* monoclinic silver antimonate (AgSbO$_3$) (C2/m, monoclinic), at a temperature of 300 K: r2SCAN upper cut-off frequency enclosing 50% of the integrated spectral thermal conductivity κ(ω) 48 cm-1, upper cut-off frequency enclosing 90% of the integrated spectral thermal conductivity κ(ω) 304 cm-1
* AgScTe2O8 (Cmmm), at 300 K: r2SCAN upper cut-off frequency enclosing 50% of the integrated spectral thermal conductivity κ(ω) 73 cm-1, upper cut-off frequency enclosing 90% of the integrated spectral thermal conductivity κ(ω) 219 cm-1
* orthorhombic K$_2$MnTe$_2$ (Ibam, orthorhombic), at a temperature of 300 K: r2SCAN+rVV10 upper cut-off frequency enclosing 50% of the integrated spectral thermal conductivity κ(ω) 23 cm-1, upper cut-off frequency enclosing 90% of the integrated spectral thermal conductivity κ(ω) 69 cm-1
* Ba2ScInS5 (Cmc21), at 300 K: r2SCAN+rVV10 upper cut-off frequency enclosing 50% of the integrated spectral thermal conductivity κ(ω) 39 cm-1, upper cut-off frequency enclosing 90% of the integrated spectral thermal conductivity κ(ω) 113 cm-1
* trigonal CrO$_6$TeY (P$\bar{3}$1c, trigonal), at a temperature of 300 K: r2SCAN+U upper cut-off frequency enclosing 50% of the integrated spectral thermal conductivity κ(ω) 78 cm-1, upper cut-off frequency enclosing 90% of the integrated spectral thermal conductivity κ(ω) 197 cm-1
* triclinic AsLiMnO$_5$ (P$\bar{1}$, triclinic), at a temperature of 300 K: r2SCAN+U upper cut-off frequency enclosing 50% of the integrated spectral thermal conductivity κ(ω) 84 cm-1, upper cut-off frequency enclosing 90% of the integrated spectral thermal conductivity κ(ω) 274 cm-1
* hexagonal niobium monosulfide (NbS) (P$\bar{6}$m2, hexagonal), at a temperature of 600 K: r2SCAN upper cut-off frequency enclosing 50% of the integrated spectral thermal conductivity κ(ω) 109 cm-1, upper cut-off frequency enclosing 90% of the integrated spectral thermal conductivity κ(ω) 183 cm-1
* tetragonal dysprosium vanadate (DyVO$_4$) (I4$_1$/amd, tetragonal), at a temperature of 600 K: r2SCAN upper cut-off frequency enclosing 50% of the integrated spectral thermal conductivity κ(ω) 66 cm-1, upper cut-off frequency enclosing 90% of the integrated spectral thermal conductivity κ(ω) 267 cm-1
* monoclinic KLaO$_3$Pd (C2/m, monoclinic), at a temperature of 300 K: r2SCAN upper cut-off frequency enclosing 50% of the integrated spectral thermal conductivity κ(ω) 51 cm-1, upper cut-off frequency enclosing 90% of the integrated spectral thermal conductivity κ(ω) 188 cm-1
* monoclinic P$_2$Sr (P2$_1$/c, monoclinic), at a temperature of 300 K: r2SCAN upper cut-off frequency enclosing 50% of the integrated spectral thermal conductivity κ(ω) 39 cm-1, upper cut-off frequency enclosing 90% of the integrated spectral thermal conductivity κ(ω) 103 cm-1
* ThSi2-type yttrium disilicide, at a temperature of 300 K: r2SCAN upper cut-off frequency enclosing 50% of the integrated spectral thermal conductivity κ(ω) 73 cm-1, upper cut-off frequency enclosing 90% of the integrated spectral thermal conductivity κ(ω) 221 cm-1
* tetragonal MgS$_2$Zn (I$\bar{4}$2d, tetragonal), at a temperature of 600 K: r2SCAN upper cut-off frequency enclosing 50% of the integrated spectral thermal conductivity κ(ω) 44 cm-1, upper cut-off frequency enclosing 90% of the integrated spectral thermal conductivity κ(ω) 124 cm-1